First-principles data

Au2SiTe (#115) was studied in r2SCAN+rVV10, where its net magnetic moment equals 0.00 μB/atom.
TiCuSn (#186) was studied in DFT-PBE, where its net magnetic moment equals 0.00 μB/atom.
Within r2SCAN+rVV10, Na3Al3Sb4 (#220) is found to have a volume of 25.1 Å³/atom.
Ba4NI4Br (#23) was studied in HSE06, on r2SCAN+rVV10's cells, where its slope of the HSE06 band gap with pressure equals -209 meV per GPa and its HSE06 gap's slope with the logarithm of the volume equals 3.74 eV.